Computed values

Task: estimate the r²SCAN ΔSCF on r²SCAN+rVV10 geometries result for a C atom (bonded to H and 2 C; one of 4 alike) of intact adsorbed benzotriazole on HfO2 (amorphous, 6.7 surface OH per nm²) (coverage 0.84 per nm²) (remark: not checked against measurements; one small patch, and a learned potential made the glass).
Answer: core-level C 1s binding-energy shift (relative to C bonded to H and 2 C in gaseous benzotriazole, 1.38 and 1.40 Å from its heavy neighbours) -0.73 eV, initial-state part of the C 1s shift (relative to C bonded to H and 2 C in gaseous benzotriazole, 1.38 and 1.40 Å from its heavy neighbours) 0.46 eV and final-state (screening) part of the C 1s shift (relative to C bonded to H and 2 C in gaseous benzotriazole, 1.38 and 1.40 Å from its heavy neighbours) -1.19 eV

Q: What does r²SCAN-D4/SMD//B3LYP-D4 give for the neutral hydrolysis of the Si-N bond in the silicon oxynitride cluster model Si(OSiH3)3-NHSiH3 in water (3 further explicit waters, in pure water, associative path) (remark: this method missed its lab check; the change with temperature is unreliable; ωB97M-V's Si-N barriers are far below those from measured etch rates)?
A: The decadic logarithm of the Eyring–Polanyi rate per bond in s⁻¹ at 80 °C in neat water is 0.9 and the decadic logarithm of the Eyring–Polanyi rate per bond in s⁻¹ at 160 °C in neat water is 1.2.

Task: estimate the harmonic transition-state theory on optB88-vdW//rev-vdW-DF2 result for HF* dissociation to F* and H* on the Al/Rh-terminated RhAl(110) surface (remark: the same calculation in rev-vdW-DF2 missed its lab check on barriers).
Answer: log10 k_fwd (s⁻¹) at 200 °C 11.6, log10 k_fwd (s⁻¹) at 300 °C 11.5, log10 k_fwd (s⁻¹) at 400 °C 11.5, 300 °C reverse rate constant per site at unit coverages, log10(k/s⁻¹) 1.9 and log10 of the fraction of gas-phase collisions with the surface that lead to reaction at 300 °C -0.3

Task: estimate the RPBE//r²SCAN+rVV10 result for the ligand transfer F* + SiCl4 → Cl* + SiFCl3, which hands Cl to a top In atom (originally bonded to 3 O and 3 F) on fluorinated bixbyite In2O3(111), with 3.4 F per nm² (1.78 nm² cell) (remark: r2SCAN+rVV10 missed its lab check on barriers).
Answer: Ea from the adsorbed state 1.32 eV, TS energy relative to separated reactants 1.68 eV, barrier for the reverse step, starting from the adsorbed products 1.95 eV and effective activation energy Ea,eff (largest uphill climb from any state to a later one, desorption included) 1.68 eV

Q: What does unimolecular rate theory on r²SCAN-D4//PBE0-D3(BJ) give for gaseous Hf(CH3)2Cp2 (10 Pa in 100 Pa of N2) (remark: the same calculation in ωB97M-V missed its lab check on main-group rates; faster routes may be missing)?
A: The lg(k/s⁻¹) at 100 °C, total for one-step unimolecular decomposition is -10.8, the lg(k/s⁻¹) at 200 °C, total for one-step unimolecular decomposition is -5.9, the lg(k/s⁻¹) at 300 °C, total for one-step unimolecular decomposition is -2.7, the lg(k/s⁻¹) at 400 °C, total for one-step unimolecular decomposition is -0.5 and the temperature at which the overall one-step unimolecular dissociation rate reaches 0.01 s⁻¹ is 330 °C.

Q: What does r²SCAN+rVV10 give for initially bare Al(110), after adsorbing 6.7 H per nm² (0.90 nm² cell) (remark: a rebuilt layer, which a real surface needn't reach)?
A: The Bader charge state (average net charge) of newly added H attached to 2 Al is -0.85 e and the r(H-Al), average bond length for added H atoms bonded to 2 Al is 1.746 angstrom.

Task: estimate the LC-ωPBE-D3(BJ)/SMD//B3LYP-D4 with no outer waters result for the aqueous equilibrium [Co(SO4)(H2O)5] + SO4²⁻ ⇌ [Co(SO4)2(H2O)4]²⁻ + H2O (ligand, in any protonation state: sulfate) (remark: the same calculation in ωB97M-V/SMD missed its lab check; the method's mean absolute error on like measurements is 8.8 log units).
Answer: log₁₀ K_bind (25 °C) 6.9

Q: What does CCSD(T)//ωB97X-D3(BJ) give for the gas-phase dissociative ionization e⁻ + Me2C=CH2 → CH3CCH2⁺ + CH3 + 2 e⁻ (parent molecule: isobutene)?
A: The thermochemical onset at 0 K is 11.76 eV.

Q: What does RPBE ΔSCF on r²SCAN+rVV10 geometries give for an Al atom (in C4H10AlO; bonded to O and C, and to Ni and Si of the surface) of reacted AlMe2(OiPr) (split into C4H10AlO (on Ni and Si) and CH3 (on Si)) on bare NiSi(010), in the setting Pnma, whose b is the shortest axis (coverage 0.44 per nm²) (remark: its lab check passed, but had no case like this; the thin slab distorts; the surface is metastable, as it has a lower form; its calibration, in a metal, may not carry over; other products may be lower)?
A: The Al 2p3/2 core-level binding energy relative to EF (calibrated against one experimental peak) is 72.90 eV.

Task: estimate the transition-state theory on ωB97M-V//r²SCAN+rVV10 result for the reaction C3H9Si* + H2 → C3H10Si + H* at a full inhibitor layer of (dimethylamino)trimethylsilane (bound by SiMe3(NMe2) + H* → SiC3H9* + C2H7N; 3.4 per nm²) on amorphous TiO2 with 4.1 OH per nm² (1.46 nm² cell, gas at 10 Pa) (remark: r2SCAN+rVV10 missed its lab check on layers' densities and losses; one patch of a glass that a learned potential made; with estimated vibrations).
Answer: log10 of the surface reaction rate constant relative to the adsorbed state, k in s⁻¹, T = 250 °C -12.0

Task: estimate the transition-state theory on r²SCAN+rVV10 result for the reaction B-O + HF → B-F + H-O of one molecule with one B-O bond in B/P co-doped amorphous silica (3 B and 2 P per 14 Si, Si28B6P4O75 supercell) (at one 1.37 Å bond picked for a low transition state, with the attacked B bonded to 3 O, and the leaving O to 1 B and 1 Si at an angle of 127° to the bond) (remark: not checked against measurements; the glass is a bond-switching model; no tunnelling or back reaction).
Answer: log10 of the pre-exponential factor in s⁻¹ at 25 °C, including the zero-point contribution 13.3, lg k at 400 °C (rate constant k in s⁻¹, reactant molecule already beside the bond) 5.1, log₁₀ k_eff (effective rate per bond in s⁻¹, equilibrium with 1 bar gas, 400 °C) 1.8, log10 of the pre-exponential factor in s⁻¹ at 400 °C, including the zero-point contribution 12.4, lg k at 900 °C (rate constant k in s⁻¹, reactant molecule already beside the bond) 7.9 and log₁₀ k_eff (effective rate per bond in s⁻¹, equilibrium with 1 bar gas, 900 °C) 3.5

Q: What does RPBE//r²SCAN+rVV10 give for the reaction Sc(acac)* + 2 F* → Sc vacancy + ScF2(acac)(g) at a top Sc atom (originally bonded to 5 F) on ScF3(100) at its fivefold site (1.62 nm² cell) (remark: not checked against measurements; the vacancy's form may be peculiar to r2SCAN+rVV10)?
A: The energy to desorb the etch product is 4.12 eV.